1. a-Sn$_{0.61}$Ge$_{0.25}$In$_{0.14}$O$_x$: r2SCAN+rVV10 (remark: a learned potential made the glass) harmonic vibrational heat capacity per unit mass at 500 K 0.470 J/g·K, harmonic vibrational heat capacity per unit mass at 600 K 0.487 J/g·K
2. amorphous tin germanium oxide (Ge/(Sn+Ge) = 0.22): r2SCAN+rVV10 (remark: a learned potential made the glass) harmonic vibrational heat capacity per unit mass at 100 K 0.162 J/g·K, harmonic vibrational heat capacity per unit mass at 150 K 0.243 J/g·K, harmonic vibrational heat capacity per unit mass at 200 K 0.308 J/g·K, harmonic vibrational heat capacity per unit mass at 250 K 0.357 J/g·K, harmonic vibrational heat capacity per unit mass at room temperature 0.394 J/g·K, harmonic vibrational heat capacity per unit mass at 400 K 0.442 J/g·K
3. a-Ti$_{0.48}$La$_{0.35}$Hf$_{0.17}$O$_x$: r2SCAN+rVV10 (remark: a learned potential made the glass) harmonic vibrational heat capacity per unit mass at 500 K 0.481 J/g·K, harmonic vibrational heat capacity per unit mass at 600 K 0.497 J/g·K
4. a-In$_{0.4}$Zn$_{0.4}$Ga$_{0.1}$Sn$_{0.1}$O$_x$: r2SCAN+rVV10 (remark: a learned potential made the glass) harmonic vibrational heat capacity per unit mass at 500 K 0.475 J/g·K, harmonic vibrational heat capacity per unit mass at 600 K 0.488 J/g·K
5. amorphous antimony-sulfur (40 at.% Sb and 60 at.% S): r2SCAN+rVV10 (remark: a learned potential made the glass) harmonic vibrational heat capacity per unit mass at 500 K 0.357 J/g·K, harmonic vibrational heat capacity per unit mass at 600 K 0.360 J/g·K
6. a-Zn$_{0.47}$Si$_{0.21}$Sn$_{0.17}$W$_{0.15}$O$_x$: r2SCAN+rVV10 (remark: a learned potential made the glass) harmonic vibrational heat capacity per unit mass at 500 K 0.522 J/g·K, harmonic vibrational heat capacity per unit mass at 600 K 0.543 J/g·K
7. a-Si$_{0.6}$B$_{0.21}$Al$_{0.19}$O$_x$: r2SCAN+rVV10 (remark: a learned potential made the glass; the cells have voids) harmonic vibrational heat capacity per unit mass at 100 K 0.273 J/g·K, harmonic vibrational heat capacity per unit mass at 150 K 0.429 J/g·K, harmonic vibrational heat capacity per unit mass at 200 K 0.562 J/g·K, harmonic vibrational heat capacity per unit mass at 250 K 0.674 J/g·K, harmonic vibrational heat capacity per unit mass at room temperature 0.770 J/g·K, harmonic vibrational heat capacity per unit mass at 400 K 0.916 J/g·K
8. amorphous La50Nb50 oxide: r2SCAN+rVV10 (remark: a learned potential made the glass) harmonic vibrational heat capacity per unit mass at 100 K 0.185 J/g·K, harmonic vibrational heat capacity per unit mass at 150 K 0.264 J/g·K, harmonic vibrational heat capacity per unit mass at 200 K 0.322 J/g·K, harmonic vibrational heat capacity per unit mass at 250 K 0.364 J/g·K, harmonic vibrational heat capacity per unit mass at room temperature 0.395 J/g·K, harmonic vibrational heat capacity per unit mass at 400 K 0.434 J/g·K